Q: What does HSE06-D3(BJ)//r2SCAN+rVV10 give for the etch step (*O)3Si(OH) + H2O(g) + H2O(g) → (*O)2Si(OH)2 + *OH + H2O(g) (H2O breaking the Si-O back bond, with a second H2O as the proton's relay) on α-quartz SiO2(10-10) with 7.6 vicinal silanols per nm² (1.31 nm² cell) (remark: r2SCAN+rVV10 missed its lab check on barriers; a better way to the gas may need less; a lower path may exist)?
A: The overall barrier (largest rise from any state to a later one, desorption included) is 3.10 eV.

Q: What does RPBE on rescaled r2SCAN geometries give for a freestanding 0.73 nm (100) film of cubic PtAl (P213, no. 198) (6-atomic-layer slab, both surfaces Al/Pt-terminated and cut 0.92 Å above the next Al/Pt layer, ordered H adlayer on the top surface at 4.2 atoms/nm²) (remark: not checked against measurements)?
A: The adsorption energy per H atom (against ½ H2, negative if bound, without zero-point energy) is -0.10 eV.

Task: estimate the LAK on r2SCAN geometries result for a Ga atom (bonded to 4 O; 3.94 Å from the defect) at interstitial H (charge +1; as a hydroxyl; nearest metals Zn at 2.3 Å, Zn at 2.4 Å, Ga at 2.5 Å, Zn at 2.5 Å and Zn at 2.5 Å) in a-Ga-Zn-O (cation ratio Ga:Zn = 1:2) (remark: such values missed their lab check; a learned potential made the glass; the sign means little, as η is near 1).
Answer: quadrupole coupling C_Q of ⁷¹Ga -7.3 MHz

Task: estimate the r²SCAN result for an O atom (bonded to 1 In and 2 Ga; 2.84 Å from the defect) at an O vacancy holding one H (charge +1; as H on metal; the missing O was bonded to 2 Ga and 2 Zn; nearest metals Zn at 1.7 Å, Ga at 1.9 Å, Ga at 2.3 Å, Zn at 2.4 Å and Ga at 3.4 Å) in amorphous In-Ga-Zn oxide (In:Ga:Zn = 1:3:2) (remark: not checked against measurements; a learned potential made the glass; without the cell's charged background, about 0.2 eV higher per unit of positive charge; with the core hole its sign may differ).
Answer: initial-state O 1s binding-energy shift (relative to its element's mean in the defect-free film) 0.24 eV and initial-state O 1s binding-energy shift (relative to the same atom without the defect) 0.11 eV

Task: estimate the r²SCAN result for a N_C-Al_C pair in diamond (carbon) (q = -2) (remark: such values missed their lab check; one k-point can split like atoms by about 0.3 eV).
Answer: initial-state C 1s binding-energy shift from the perfect crystal (mean over 2 atoms 2.8 Å from the defect's centre) -1.94 eV, initial-state C 1s binding-energy shift from the perfect crystal (mean over 2 atoms 2.9 Å from the defect's centre) -1.71 eV, initial-state C 1s binding-energy shift from the perfect crystal (mean over 2 atoms 3.0 Å from the defect's centre, the lower in value of 2 sorts there) -1.48 eV and initial-state C 1s binding-energy shift from the perfect crystal (one atom 3.0 Å from the defect's centre, the higher in value of 2 sorts there) -1.31 eV

Task: estimate the DD-r2SCAN result for C_i in alpha-aluminium oxide (R-3c, no. 167) (most stable configuration of each charge state) (remark: a doubtful state; not checked against measurements).
Answer: relaxation volume (charge -2, Fermi level at the valence band top) 14.8 Å³, relaxation volume (charge -2, Fermi level at the conduction band bottom) -1.3 Å³, slope of the formation energy with tensile biaxial strain in the (001) plane (charge -2, Fermi level at the valence band top) -681 meV/%, slope of the formation energy with tensile strain under uniaxial stress along [100] (charge -2, Fermi level at the valence band top, minimum over orientations) -268 meV/% and slope of the formation energy with tensile strain under uniaxial stress along [100] (charge -2, Fermi level at the valence band top, maximum over orientations) -218 meV/%

Task: estimate the CCSD(T)//ωB97X-D3(BJ) result for the gas-phase proton-transfer reaction BBr(NH2)2 + NH3 → B(NH2)3 + HBr.
Answer: reaction enthalpy at 298 K 9.6 kJ/mol

Task: estimate the r2SCAN on HSE06 geometries result for a H_i-Ti_Al pair in wurtzite aluminium nitride (P63mc, no. 186) (charge -1, spin 1/2, about Cs symmetry, nucleus: N with 3 Al at 1.85 to 1.87 Å and 1 Ti at 2.09 Å, 2.09 Å from the atom with the most spin) (remark: in a test radical the isotropic part was over 25% off the all-electron value).
Answer: isotropic ¹⁴N hyperfine coupling a -1.10 MHz and axial ¹⁴N hyperfine coupling b (A∥ = a + 2b) 0.98 MHz

Q: What does optB86b-vdW on r2SCAN geometries give for Cr on Ti's site in TiSi2 (Fddd) (remark: not checked against measurements)?
A: The solution energy (against bulk Cr and bulk Ti) is 1.00 eV.

Task: estimate the r²SCAN result for a near-interface Ge dangling bond backed by three Ge, HfO2 on Ge(001) (0.6 Å into the Ge from interface 1, the upper (001) face of Ge against HfO2, total charge +1, reaction: Ge-H → bare Ge + H in a nearby bond) (remark: one path at one site in one model; an end point may not be fully relaxed; not checked against measurements).
Answer: energy of the final state relative to the neutral passivated site alone and a hole at the valence edge of Ge 1.68 eV

Task: estimate the r²SCAN result for ordered Mo-for-W substitution (1 per 16 W sites) in wolfram (Im-3m, no. 229) (charge-neutral W15Mo cell with Pm-3m symmetry, uniaxial tensile loading along [100], all other stress components relaxed to zero).
Answer: transverse strain (perpendicular to the load and to [010], at 15% tensile strain) -4.4 %, transverse strain (perpendicular to the load and to [010], at 17.5% tensile strain) -5.2 % and transverse strain (perpendicular to the load and to [010], at 20% tensile strain) -6.3 %

Task: estimate the HSE06 ΔSCF on r2SCAN+rVV10 geometries result for a surface Zr atom (bonded to 8 O; 1.9 Å below the adsorbate-free surface's top heavy atom) beside intact adsorbed BF3 on ZrO2(-111) (monoclinic, hydroxylated, bridging OH at 4.5 nm⁻²) (θ = 0.75 nm⁻²) (remark: its lab check passed, but had no case like this; its calibration, in a metal, may not carry over; a bond of the surface opens; less sure for a transition metal in a compound).
Answer: core-level Zr 3d5/2 binding energy (from the vacuum level of the adsorbate-free surface, calibrated to one measured line) 186.38 eV

Task: estimate the G0W0@ωB97X-D3(BJ)//ωB97X-D3(BJ) result for gaseous SiBr4 (name: silicon tetrabromide) (remark: not checked against measurements).
Answer: binding energy of occupied level 6 (counted from the highest, with levels of like energy grouped) 24.7 eV and binding energy of occupied level 7 (counted from the highest, with levels of like energy grouped) 25.8 eV

Task: estimate the rev-vdW-DF2 result for substitutional Sc at the Ir site 0.3 Å below the Al/Ir-terminated IrAl(110) surface (remark: this method missed its lab check on pure metals).
Answer: substitution energy (Sc taken from solid Sc, Ir returned to solid Ir) -0.41 eV and segregation energy (from the like site 4.4 Å deep, negative if this site is favored) -1.67 eV

Task: estimate the rev-vdW-DF2//r2SCAN+rVV10 result for the reaction Hf* + 4 Cl* + CNCH3(g) → Hf vacancy + HfCl4(CNCH3)(g) at a top Hf atom (originally bonded to 4 O and 3 Cl) on chlorinated m-HfO2(-111), Cl areal density 9.2 × 10¹⁴ cm⁻² (A = 1.31 nm² per surface cell) (remark: not checked against measurements; includes the strain of a crowded layer; may include a rearrangement of the surface).
Answer: overall reaction energy per atom removed 0.01 eV

Task: estimate the r²SCAN result for an O atom (bonded to 1 Ga and 2 Zn; 2.80 Å from the defect) at an O vacancy (charge 0; the missing O was bonded to 2 Ga and 1 Zn; nearest metals Ga at 1.5 Å, Ga at 1.6 Å, Zn at 3.3 Å, Ga at 3.3 Å and Ga at 3.5 Å) in a-Ga-Zn-O (cation ratio Ga:Zn = 2:1) (remark: not checked against measurements; a learned potential made the glass; with the core hole its sign may differ).
Answer: initial-state O 1s binding-energy shift (relative to its element's mean in the defect-free film) -0.84 eV and initial-state O 1s binding-energy shift (relative to the same atom without the defect) -0.05 eV

Task: estimate the PBEsol on r2SCAN geometries result for vacancy-mediated migration of niobium in cubic RuTi (Pm-3m, no. 221) (substitutional on the Ru site, paired with V_Ru) (remark: the same calculation in r2SCAN missed its lab check; a structure wasn't relaxed in its final electronic state; an upper bound).
Answer: activation energy of diffusion at a fixed vacancy concentration 4.16 eV

Task: estimate the HSE06 result for the P21/c monoclinic phase of Hf0.75Zr0.25O2 with Al dopants at 6.25% of cation sites and charge-neutralizing O vacancies at 1.56% of sites (cell and ions relaxed to zero stress, single Hf23Zr7Al2O63 SQS cell).
Answer: mean static permittivity (at fixed strain) 17.2, lowest principal static permittivity (at fixed strain) 14.8, middle principal static permittivity (at fixed strain) 17.6 and highest principal static permittivity (at fixed strain) 19.2

Q: What does LAK on r2SCAN geometries give for an O atom (neighbours Ga at 1.84 Å (which has 4 O), Ga at 1.92 Å (5 O), In at 2.09 Å (3 O); 3.46 Å from the defect) at an O vacancy holding one H (charge 0; as H on metal; the missing O was bonded to 2 In and 1 Ga; nearest metals In at 1.7 Å, Ga at 2.0 Å, In at 2.2 Å, Zn at 3.8 Å and In at 3.9 Å) in amorphous In-Ga-Zn oxide (In:Ga:Zn = 2:1:1) (remark: a learned potential made the glass; it may ionize in a larger cell; this form is never the stable one in HSE06)?
A: The net s spin on the atom (in its PAW sphere) is 0.004 electrons and the net p spin on the atom (in its PAW sphere) is 0.048 electrons.

Q: What does r2SCAN ΔSCF on r2SCAN+rVV10 geometries give for an O atom (in C3H7O; bonded to C, and to Si of the surface) of reacted acetone (turned into C3H7O (with H from the slab, on Si)) on Si(111), with one H on each top Si atom (coverage 0.87 per nm²) (remark: not checked against measurements; other products may be lower)?
A: The core-level O 1s binding-energy shift (relative to O bonded to C in gaseous acetone) is -1.68 eV, the initial-state part of the O 1s shift (relative to O bonded to C in gaseous acetone) is 0.65 eV and the final-state (screening) part of the O 1s shift (relative to O bonded to C in gaseous acetone) is -2.33 eV.

Q: What does HSE06 give for Cu_Nb in zeta-niobia?
A: The distance from the Cu atom to its nearest neighbour, O (charge +3) is 1.91 Å, the displacement of the Cu atom from the lattice site (charge +3) is 0.43 Å, the distance from the Cu atom to its nearest neighbour, O (charge +1) is 1.86 Å, the displacement of the Cu atom from the lattice site (charge +1) is 0.50 Å, the distance from the Cu atom to its nearest neighbour, O (charge 0) is 1.93 Å and the displacement of the Cu atom from the lattice site (charge 0) is 0.36 Å.

Q: What does LC-ωPBE-D3(BJ)/SMD//B3LYP-D4 with no outer waters and a literature proton hydration energy give for the aqueous acid–base equilibrium [Sn(C3H2O4)(OH)2(H2O)2] ⇌ H⁺ + [Sn(C3H2O4)(OH)3(H2O)]⁻ (ligand, in any protonation state: malonate) (remark: the same calculation in ωB97M-V/SMD missed its lab check; the method's mean absolute error on like measurements is 4.1 log units)?
A: The pKa at 25 °C is 1.3.

Q: What does r²SCAN give for MgZnO2:H (space group Pmc2₁) with H substituting 3.12% of O, [H_O] = 1.3×10²¹ cm⁻³ (ordered alloy, periodic array of neutral dopants, site beside 2 Mg and 2 Zn, at the undoped r2SCAN lattice, site symmetry m, no spin-orbit coupling) (remark: not checked against measurements; another form is close in energy, and other methods may prefer it)?
A: The dopant scattering potential for electrons (rms matrix element times cell volume, between states 0.74 Å⁻¹ apart and 1.26 eV from the band edge) is 180 eV Å³.

Task: estimate the RPBE-D3//r2SCAN+rVV10 result for SiHMe3 adsorbed on bare rutile SnO2(110) (coverage 0.78 per nm², reacted: split into SiC2H6 (on O) and CH4 (unbound), 1 Si-H and 1 Si-C bonds opened and 1 C-H bond formed) (remark: not checked against measurements; electrons probably enter the slab's conduction band, so it's sensitive to the cell and method; depends on the slab's thickness; other products may be lower).
Answer: reactive adsorption energy from the gas (negative if exothermic) -3.48 eV